Simulation summary

r2SCAN ΔSCF on r2SCAN+rVV10 geometries run on Ta(110) (clean surface), surface Ta atom (bonded to H and 10 Ta, and to C and Pt of the adsorbate; 0.2 Å above the adsorbate-free surface's top heavy atom) beside reacted Pt(MeCp)Me3 (split into C8H13Pt (on Ta) and CH3 (on Ta)), 0.81 nm⁻² coverage (remark: its lab check passed, but had no case like this; other products may be lower) finished: BE(Ta 4f7/2) relative to the Fermi edge with single-line experimental calibration = 22.29 eV, Ta 4f7/2 BE shift from the substrate signal = 0.72 eV, Ta 4f7/2 BE shift from the substrate line (initial-state part only) = 0.87 eV, final-state (screening) contribution to the Ta 4f7/2 binding energy shift from the substrate line = -0.15 eV
RPBE ΔSCF on r2SCAN+rVV10 geometries run on bare θ-TaN(0001), ending in Ta, surface Ta atom (bonded to H and 3 N; level with the adsorbate-free surface's top heavy atom; one of 2 alike) beside reacted SiMe3(NMe2) (split into C4H12NSi (on Ta), CH2 (on Ta) and H (on Ta)), 1.12 nm⁻² coverage (remark: its lab check passed, but had no case like this; the surface is metastable, as it has a lower form; its calibration, in a metal, may not carry over; other products may be lower) finished: BE(Ta 4f7/2) relative to the Fermi edge with single-line experimental calibration = 22.57 eV